Computed values

| Formula | Symmetry | System | Theory | Λ_median of heat-carrying phonons [nm] | Median phonon group velocity (heat-carrying modes) [km/s] | Median lifetime of heat-carrying phonons [ps] |
|---|---|---|---|---|---|---|
| ordered CaSe0.2S0.8 | C2/m, #12 | temp. 300 K | r²SCAN | 35 | 3.0 | 11 |
| barium calcium copper oxide (Ba4CaCu3O9) | Pm-3n, #223 | temp. 300 K | r²SCAN | 8.1 | 2.5 | 3.4 |